Simulation summary

DFT (PBEsol) predicts that Mg<sub>4</sub>GeSiO<sub>8</sub> (P3m1) has a formation energy from the elements of -2.63 eV/atom.
DFT (PBE) predicts that InGa2Al2As5 (Cm) has a formation energy from the elements of -0.37 eV/atom.
MACE-MPA-0 (machine-learned potential) predicts that scandium orthoaluminate perovskite (Pnma) has a formation energy from the elements of -3.42 eV/atom.
MS2 gives the potassium silver selenide K<sub>5</sub>AgSe<sub>3</sub> (P-62m) (remark: doubtful: it includes the strain energy of another functional's geometry) a formation energy from the elements of -0.88 eV/atom.